DFT results

[r²SCAN] YAgSSe (Cmm2): calculated minimum direct energy gap = 1.329 eV
[OFR2] Ge4SiC3 (P3m1): ΔEf = 0.37 eV/atom